Formula  Symmetry  Method  Result
LaOBr  P4/nmm  DFT (r2SCAN)  minimum La–O interatomic distance 2.39 Å; minimum La–Br interatomic distance 3.30 Å
BaBiSbO6  P-31c  DFT (r2SCAN)  minimum Sb–O interatomic distance 2.00 Å; minimum Bi–O interatomic distance 2.11 Å; minimum Ba–O interatomic distance 2.72 Å
Cd2Ru2O7  Fd-3m  DFT (r2SCAN)  minimum Ru–O interatomic distance 1.93 Å; minimum Cd–O interatomic distance 2.19 Å
La2Hf2O5Se2  I4/mmm  DFT (r2SCAN)  minimum Hf–O interatomic distance 1.93 Å; minimum La–O interatomic distance 2.60 Å; minimum La–Se interatomic distance 3.04 Å
BaCa6O(PO4)4  R-3m  DFT (r2SCAN)  minimum P–O interatomic distance 1.53 Å; minimum Ca–O interatomic distance 2.36 Å; minimum Ba–O interatomic distance 2.82 Å
NaMnF4  P2_1/c  r²SCAN+U  minimum Mn–F interatomic distance 1.83 Å; minimum Na–F interatomic distance 2.24 Å
Co4SnS8  F-43m  DFT (r2SCAN)  minimum Co–S interatomic distance 2.21 Å; minimum Sn–S interatomic distance 2.41 Å
Ca2Cu3O5  Cmmm  DFT (r2SCAN)  minimum Cu–O interatomic distance 1.90 Å; minimum Ca–O interatomic distance 2.48 Å
Ba3CaIrO6  R-3c  DFT (r2SCAN)  minimum Ir–O interatomic distance 2.06 Å; minimum Ca–O interatomic distance 2.35 Å; minimum Ba–O interatomic distance 2.69 Å
Ga2V4O9  C2/c  r²SCAN+U  minimum Ga–O interatomic distance 1.92 Å; minimum V–O interatomic distance 1.92 Å
Ca3Ni2Ga2  Pbcm  DFT (r2SCAN)  minimum Ni–Ga interatomic distance 2.45 Å; minimum Ca–Ni interatomic distance 2.85 Å; minimum Ca–Ga interatomic distance 2.92 Å
Li2O2  P-62m  DFT (r2SCAN)  nearest-neighbour spacing d(O–O) 1.50 Å; minimum Li–O interatomic distance 1.98 Å
K2Mg(CO3)2  R-3m  DFT (r2SCAN)  minimum C–O interatomic distance 1.29 Å; minimum Mg–O interatomic distance 2.09 Å; minimum K–O interatomic distance 2.73 Å
Sc3P2  Pnma  DFT (r2SCAN)  minimum Sc–P interatomic distance 2.61 Å
LiF  Fm-3m  DFT (r2SCAN)  minimum Li–F interatomic distance 1.99 Å
Na6ZnS4  P6_3mc  DFT (r2SCAN)  minimum Zn–S interatomic distance 2.35 Å; minimum Na–S interatomic distance 2.73 Å
BaZn3V2O8(OH)2  R-3m  DFT (r2SCAN)  minimum O–H interatomic distance 1.00 Å; minimum V–O interatomic distance 1.67 Å; minimum Zn–O interatomic distance 1.94 Å; minimum Ba–O interatomic distance 2.82 Å
Rb2PbCr2O8  R-3m  DFT (r2SCAN)  minimum Cr–O interatomic distance 1.61 Å; minimum Pb–O interatomic distance 2.61 Å; minimum Rb–O interatomic distance 2.72 Å
Ag2ZnSnTe2S2  Fmm2  r²SCAN+rVV10  minimum Zn–S interatomic distance 2.37 Å; minimum Sn–S interatomic distance 2.49 Å; minimum Ag–S interatomic distance 2.51 Å; minimum Zn–Te interatomic distance 2.64 Å
LiLa2FeO6  R-3  r²SCAN+U  minimum Fe–O interatomic distance 1.85 Å; minimum Li–O interatomic distance 2.02 Å; minimum La–O interatomic distance 2.46 Å
Cr(BF4)F  C2/c  r²SCAN+U  minimum B–F interatomic distance 1.38 Å; minimum Cr–F interatomic distance 1.94 Å
Sr5Nb4O15  P-3m1  DFT (r2SCAN)  minimum Nb–O interatomic distance 1.85 Å; minimum Sr–O interatomic distance 2.54 Å
Hg3BeSe4  I-42m  r²SCAN+rVV10  minimum Be–Se interatomic distance 2.24 Å; minimum Hg–Se interatomic distance 2.65 Å
Rb2AgIrCl6  Fm-3m  r²SCAN+rVV10  minimum Ir–Cl interatomic distance 2.36 Å; minimum Ag–Cl interatomic distance 2.64 Å; minimum Rb–Cl interatomic distance 3.54 Å